Calculated properties

hexagonal TaN (tantalum nitride) [P6̄2m], vacancy-assisted Be migration, on the Ta sublattice, in a pair with one Ta vacancy by PBEsol on r2SCAN geometries (remark: the same calculation in r2SCAN missed its lab check; may not be converged with the cell's size) → activation energy of diffusion at a fixed vacancy concentration 4.04 eV
zinc-blende ZnS, W interstitial by DD-RSH-CAM (remark: a lower state may be missing; this method missed its lab check on levels) → zero-phonon line energy E_ZPL for capture of a hole by the defect with charge +1 2.38 eV, relaxation energy for hole capture in charge state +1 0.34 eV, average phonon energy for hole capture in charge state +1 31 meV, Huang–Rhys factor S (lower bound, hole capture, q = +1) 10.9, classical energy barrier for hole capture by multiphonon emission at charge +1 3.08 eV, peak photon energy emitted if hole capture by the +1 charge state is radiative 2.04 eV
zinc-blende AlAs [F-43m], vacancy of As, net spin 0 μB at charge +1 and 1 μB at charge 0 by HSE06 (remark: one charge is never the lowest (negative U)) → (0/1+) level relative to the valence band maximum 1.37 eV, (0/1+) level's depth below the conduction band minimum 0.71 eV
oxygen vacancy with incorporated nitrogen near the interface between amorphous Al₂O₃ and the amorphous InGaZn₄O₇ beneath it, 1.9 Å from interface 1 on the amorphous Al₂O₃ side by HISS (remark: one site in one model; a lower structure may be missing; includes a wider rearrangement of the stack; not checked against measurements) → nitrogen binding energy (positive when bound, relative to the free atom) for EF at the top of the valence band of amorphous InGaZn₄O₇ 6.48 eV
elementary step SiHF₂* + * → SiF₂* + H* on Rh(100) by optB88-vdW//rev-vdW-DF2 (remark: not checked against measurements) → reaction energy E_rxn, non-interacting separate adsorbates -0.98 eV
Q³ α-cristobalite SiO₂(101) surface (4.9 SiOH nm⁻²), band of the bend of OH bonded to Si (mixed with the Si-O stretch of OH bonded to Si; 2 modes per cell) at the reacting site after the step O-H* + SiH3(NiPr2) → O-SiH3* + HNiPr2, A_cell = 1.6 nm² by rev-vdW-DF2 (remark: such values missed their lab check in r2SCAN+rVV10; another conformer than in r2SCAN+rVV10; the product may have lower forms) → intensity-weighted harmonic frequency ΣI_iω_i/ΣI_i 863 cm⁻¹
amorphous indium-gallium oxide (1:5 In:Ga), O atom (neighbours Ga at 1.86 Å (which has 4 O), Ga at 1.92 Å (3 O), Ga at 1.98 Å (5 O); 2.4 Å from the defect) at an O vacancy (charge 0; the missing O was bonded to 1 In and 2 Ga; nearest metals In at 1.4 Å, Ga at 1.5 Å, Ga at 2.5 Å, In at 3.4 Å and Ga at 3.6 Å) by r2SCAN ΔSCF (remark: not checked against measurements; a learned potential made the glass) → O 1s chemical shift in binding energy, referenced to the average of all O sites in the defect-free film 0.09 eV
InP (indium phosphide), defect pair of Ca replacing In and a vacancy on the In sublattice, at the energy minimum of the migration path by r²SCAN (remark: the pair may not be bound; a rival form or path lies close; an unsure charge correction; this method missed its lab check) → relaxation volume at charge -4, Fermi level at the top of the valence band -7.0 Å³, relaxation volume in charge state -4 with the Fermi level at the conduction band minimum -61.8 Å³
N out-diffusion at the Mo/Si-terminated (110) face of tetragonal MoSi₂, subsurface (up to 2.15 Å deep) → surface, most stable site of each, for the weakest-bound N at 9.3 atoms/nm² (5/cell), others still adsorbed by RPBE + harmonic transition-state theory on rescaled rev-vdW-DF2 geometries and vibrations (remark: not checked against measurements; the layer reconstructs the surface, and other reconstructions may be lower; a whole plane shifted sideways, so it may depend on the slab's size) → log₁₀(k/s⁻¹) at 200 °C -5.6, log₁₀(k/s⁻¹) at 300 °C -2.3, log₁₀(k/s⁻¹) at 400 °C 0.0
amorphous Si₄₄O₆₆ cell representing SiOₓ at x = 1.5, reaction Si-Si + HCl → Si-Cl + H-Si of one molecule with one Si-Si bond, reactants, molecule in place by a typical 2.33 Å Si–Si bond, attacked Si bonded to 3 O and 1 Si, the Si that leaves bonded to 1 O and 3 Si at 104°, 108° and 114° to the bond by r2SCAN+rVV10 (remark: the glass is a bond-switching model) → partial charge of the attacked silicon from Bader analysis 2.23 e, Bader charge on the leaving Si atom 1.16 e, q_Bader(Cl of the molecule) -0.30 e, q_Bader(transferred H) 0.32 e
amorphous In-Ga-Zn oxide (In:Ga:Zn = 1:4:1), hydroxyl's O at interstitial H (charge -1; with two electrons trapped on metals) by HSE06 ΔSCF on r2SCAN geometries (remark: a learned potential made the glass; without the cell's charged background, about 0.2 eV higher per unit of positive charge; some sites may ionize in a larger cell; some sites aren't minima in HSE06; most sites include a lasting rearrangement of the glass; most sites are probably less stable than at charge +1) → site-averaged O 1s CLS (34 sites, site BE minus mean O BE in the defect-free film) 0.98 eV, O 1s core-level binding energy shift relative to the O average in the defect-free film (minimum over 34 sites) -0.32 eV, O 1s core-level binding energy shift relative to the O average in the defect-free film (maximum over 34 sites) 1.91 eV, O 1s core-level shift (CLS) averaged over the 7 sites with 2 Ga as bonded neighbours and referenced to the mean O binding energy in the defect-free film 1.23 eV, O 1s core-level binding energy shift relative to the O average in the defect-free film, averaged over the 7 sites bonded to 1 In and 1 Ga 0.87 eV, O 1s core-level binding energy shift relative to the O average in the defect-free film, averaged over the 4 sites bonded to 1 In and 2 Ga 1.13 eV
O vacancy with 2 N in place of 2 O beside it near the interface of amorphous HfO2 on monolayer MoS2, 1.1 Å from interface 1 on the amorphous HfO₂ side by HSE06+D3(BJ) (remark: one site in one model; involves a charge at which two N have bonded as N2 or its anion; the defect moves or rebonds away from this site; includes a wider rearrangement of the stack; this method missed its lab check) → E(+6/+4) − Ev, 1L-MoS₂ 1.55 eV, E(+4/+3) − Ev, 1L-MoS₂ 1.87 eV, E(+3/0) − Ev, 1L-MoS₂ 1.91 eV
cubic WN (tungsten mononitride) [Pm3̄m], migration of the Sb interstitial by r²SCAN → Q_Bader(Sb), lowest-energy state 1.31 e, local magnetic moment on Sb in the most stable configuration 0 Bohr magnetons, relaxation volume Ω_rel of the lowest-energy state 13.6 Å³, closest Sb-N contact in the lowest-energy structure 2.11 Å
amorphous In-Zn oxide (In:Zn = 1:3), Zn atom (bonded to 4 O at 1.95 to 2.01 Å), defect-free, quenched sample 7 by HSE06 on r2SCAN geometries (remark: such values missed their lab check; a learned potential made the glass; the sign means little, as η is near 1) → nuclear quadrupole coupling constant C_Q of ⁶⁷Zn -12.5 MHz
Si (silicon), defect pair of Ga on a lattice site and In on a lattice site, N↑ − N↓ equivalent to 1 μB at q = -1 and 0 μB at q = -2 by r²SCAN (remark: the pair isn't bound at some charges; one charge would lose its carrier to a band; such energies were too low in their lab check) → vertical optical emission energy, defect to valence band, charge -2 before capture 0.73 eV
A-type lanthanum oxide, defect pair of F replacing O and N replacing O, charge -1, spin 1/2, on the O site with 6 La at a mean 2.73 Å and the O site with 4 La at a mean 2.39 Å, about Cs symmetry, nucleus: O with 4 La at 2.32 to 2.46 Å, 2.46 Å from the atom with the most spin, mean of 2 alike by r2SCAN on HSE06 geometries (remark: this charge is never the stable one; the defect's images may have set the spin's place) → Voronoi spin population of the atom 0.057 electrons